Computed values

Compound	Symmetry	Method	Lowest photon energy with direct absorption coefficient α_dir ≥ 1 μm⁻¹ [eV]	Calculated onset–gap separation (E_onset − E_gap) [eV]	Lowest photon energy with direct absorption coefficient α_dir ≥ 10 μm⁻¹ [eV]	Direct absorption coefficient at 589 nm [per μm]	Ideal PCE at 0.5 μm absorber thickness (direct transitions only) [%]
MnP₂O₆	C2/c	r2SCAN+U shifted to the HSE06 gap	6.23	0.69	8.35	0.00	0.0
InAsO₄	Pnma	r2SCAN shifted to the HSE06 gap	4.39	0.38	5.39	0.00	0.0
Ra₄PbF₁₀	R3̄m	r2SCAN shifted to the HSE06 gap	6.40	0.24	6.43	0.00	0.0
α-Mg₂P₂O₇	-	r2SCAN shifted to the HSE06 gap	7.99	0.71	9.18	0.00	0.0
C₁₀H₁₁N₃O₂S	Cc	r2SCAN+rVV10 shifted to the HSE06 gap	4.24	0.03	4.42	0.00	0.0
Ba₂Co₉O₁₄	R3̄	r2SCAN+U shifted to the HSE06 gap	3.34	0.11	3.45	0.00	2.0
V2SiO4	Pnma	r2SCAN+U shifted to the HSE06 gap	3.97	0.96	4.41	0.00	0.3
Gd₂HgO₄	C2/m	r2SCAN shifted to the HSE06 gap	3.93	0.22	4.53	0.00	0.1
NaGdCl₄	P1̄	r2SCAN+rVV10 shifted to the HSE06 gap	5.92	0.16	6.08	0.00	0.0
Na₂Mg₂WO₆	C2/m	r2SCAN shifted to the HSE06 gap	4.99	0.20	5.21	0.00	0.0
ordered Cs₃AuBr₁.₅Cl₀.₅	C2/m	r2SCAN+rVV10 shifted to the HSE06 gap	3.96	0.19	4.02	0.00	0.0
Ca₂AgF₆	P1̄	r2SCAN shifted to the HSE06 gap	3.05	0.17	4.72	0.00	3.0
C4H10O6Zn	C2/c	r2SCAN+rVV10 shifted to the HSE06 gap	7.17	0.20	7.96	0.00	0.0
Rb₂Te₂O₇	Pbam	r2SCAN shifted to the HSE06 gap	3.34	0.72	4.11	0.00	1.6
NiGeF₄	Pmn2₁	r2SCAN+U shifted to the HSE06 gap	5.17	0.04	5.66	0.00	0.0
CsCeHgS₃	Cmcm	r2SCAN+rVV10 shifted to the HSE06 gap	3.37	0.50	5.18	0.00	0.9
Na₄Cd₂Si₃O₁₀	C2/c	r2SCAN shifted to the HSE06 gap	5.27	0.80	5.93	0.00	0.0
Gd(OH)₂Cl	Pnma	r2SCAN+rVV10 shifted to the HSE06 gap	6.31	0.19	6.72	0.00	0.0
Ca₃Co₂H₁₂	P3̄m1	r2SCAN shifted to the HSE06 gap	4.62	0.36	5.78	0.00	0.0
C₂₀H₂₂O₄	C2	r2SCAN+rVV10 shifted to the HSE06 gap	3.05	0.18	3.93	0.00	4.6
LiCaPO₄	P31c	r2SCAN shifted to the HSE06 gap	7.90	0.95	8.38	0.00	0.0
Fr₂RbZrOF₅	I4mm	r2SCAN shifted to the HSE06 gap	6.30	0.32	7.37	0.00	0.0
ordered Ba₄.₅Ca₁.₅La₂Fe₄O₁₅	P1	r2SCAN+U shifted to the HSE06 gap	4.00	0.22	4.84	0.00	0.0
RbK3Te2	P-4m2	r2SCAN+rVV10 shifted to the HSE06 gap	3.03	0.16	3.65	0.00	4.1